DFT-LDA gives Cu2InGaO4 in P2/m (-2% axial strain in the [100] direction) (remark: doubtful) a harmonic average of the effective mass of holes over crystal directions of 1.068 m0.
DFT (PBE) gives Zn3S2Se in P3m1 a harmonic average of the effective mass of holes over crystal directions of 0.324 m0.
r2SCAN meta-GGA gives Al3InN4 in Pm-3m (under 6 GPa pressure) (remark: doubtful) a harmonic average of the effective mass of holes over crystal directions of 0.413 m0.
LAK predicts that BaSrZr2O6 in Pmm2 (-1.5% biaxial strain in the (001) plane) (remark: doubtful) has a harmonic average of the effective mass of holes over crystal directions of 1.368 m0.
DFT (PBE) gives CsKAgSbCl6 in P4/nmm (remark: doubtful) a harmonic average of the effective mass of holes over crystal directions of 0.384 m0.
DFT (PBE) predicts that SnSiO4 in Pmma (under 3 GPa pressure) (remark: doubtful) has a harmonic average of the effective mass of holes over crystal directions of 1.560 m0.
DFT-LDA gives Ag2In2GeS6 in Cc (sheared by +3.38% between the [010] and [001] axes) a harmonic average of the effective mass of holes over crystal directions of 0.889 m0.
DFT (PBE) gives Cd4SeTe3 in Cm (+2.4% biaxial strain in the (100) plane) a harmonic average of the effective mass of holes over crystal directions of 0.144 m0, an E(ε) − E(0) of 7.790 meV/atom and an avg. in-plane stress (+ = tension) of 1.547 GPa.
r2SCAN+D3(BJ) predicts that Al2SeS in P3m1 (+4.5% (0001) biaxial strain) has a harmonic average of the effective mass of holes over crystal directions of 0.564 m0 and an avg. in-plane stress (+ = tension) of 5.206 GPa.
DFT-LDA predicts that Mg2Zn3Se5 in R3m has a harmonic average of the effective mass of holes over crystal directions of 0.309 m0.
r2SCAN meta-GGA predicts that MnSe2O6 in P21/c (+3% uniaxial strain along [001], other dimensions held) (remark: doubtful) has a harmonic average of the effective mass of holes over crystal directions of 3.218 m0.
PBE+U gives Zn2SSe in P3m1 (+0.5% (0001) biaxial strain) a harmonic average of the effective mass of holes over crystal directions of 0.360 m0, an E(ε) − E(0) of 0.422 meV/atom and an avg. in-plane stress (+ = tension) of 0.643 GPa.
DFT-LDA predicts that TlPbI3 in Cmcm (sheared by +1.5% between the [001] and [100] axes) has a harmonic average of the effective mass of holes over crystal directions of 0.763 m0.
DFT (PBE) predicts that soda niter (NaNO3) (+0.75% (11-20) biaxial strain) (remark: doubtful) has a harmonic average of the effective mass of holes over crystal directions of 7.084 m0.
DFT (PBEsol) predicts that GeSi3O8 in C2/m (+1% biaxial strain parallel to (001), zero out-of-plane strain) has a harmonic average of the effective mass of holes over crystal directions of 1.265 m0, an E(ε) − E(0) of 3.458 meV/atom and an avg. in-plane stress (+ = tension) of 6.802 GPa.
DFT-LDA predicts that GaAl3N4 in Cm has a harmonic average of the effective mass of holes over crystal directions of 0.702 m0.
PW91 predicts that MgSc6HfO12 in C2 (-1.5% (001) biaxial strain) has a harmonic average of the effective mass of holes over crystal directions of 2.748 m0.
PBE+D3(BJ) gives Cd4TeS3 in P-43m (+2.4% uniaxial strain along [111]) a harmonic average of the effective mass of holes over crystal directions of 0.232 m0.
PBE+U predicts that BaSrZrTiO6 in Pmm2 (+4.5% (001) biaxial strain) (remark: doubtful) has a harmonic average of the effective mass of holes over crystal directions of 1.654 m0.
r2SCAN+rVV10 gives Hf3TiO8 in P-4m2 (on the lattice of Hf3ZrO8) a harmonic average of the effective mass of holes over crystal directions of 1.547 m0.
r2SCAN meta-GGA predicts that hexagonal La2O3 (-4.5% biaxial strain parallel to (11-20), zero out-of-plane strain) has a harmonic average of the effective mass of holes over crystal directions of 1.240 m0.
BLYP gives KLiH2S2 in P-4m2 (under 16 GPa pressure) a harmonic average of the effective mass of holes over crystal directions of 0.920 m0.
DFT (PBE) predicts that MgZnO2 in P3m1 (+1.5% (0001) biaxial strain) has a harmonic average of the effective mass of holes over crystal directions of 0.880 m0, an E(ε) − E(0) of 4.002 meV/atom and an avg. in-plane stress (+ = tension) of 3.511 GPa.
DFT (PBEsol) predicts that Al5B2P7 in Imm2 (+1.5% (001) biaxial strain) has a harmonic average of the effective mass of holes over crystal directions of 0.315 m0, an E(ε) − E(0) of 3.932 meV/atom and an avg. in-plane stress (+ = tension) of 2.373 GPa.
WC predicts that a 2D slab of In2SeS has a harmonic average of the effective mass of holes over crystal directions of 4.380 m0.
r2SCAN meta-GGA predicts that CaReH9 in P6_3/mmc has a harmonic average of the effective mass of holes over crystal directions of 0.592 m0.
DFT-LDA gives Sn2AsBr in Pmn2_1 (+2% (010) biaxial strain) a harmonic average of the effective mass of holes over crystal directions of 0.372 m0.
DFT (PBEsol) gives YSc4In2N7 in Cm (uniaxially strained by +3.6% along [010], zero transverse strain) a harmonic average of the effective mass of holes over crystal directions of 0.437 m0, an E(ε) − E(0) of 16.81 meV/atom and a uniaxial stress (tension positive) of 12.21 GPa.
DFT (PBE) gives La2PbHfO6 in R-3 (at 4 GPa) a harmonic average of the effective mass of holes over crystal directions of 0.903 m0.
DFT (PBE) predicts that Sr2BiNbO6 in Pmm2 (under 4 GPa pressure) (remark: doubtful) has a harmonic average of the effective mass of holes over crystal directions of 1.225 m0.
r2SCAN meta-GGA gives InGaAl2P4 in Pm a harmonic average of the effective mass of holes over crystal directions of 0.400 m0.
r2SCAN meta-GGA predicts that YSc2InN4 in Pmm2 (-2% biaxial strain in the (001) plane) has a harmonic average of the effective mass of holes over crystal directions of 0.476 m0, an E(ε) − E(0) of 14.03 meV/atom and an avg. in-plane stress (+ = tension) of -8.839 GPa.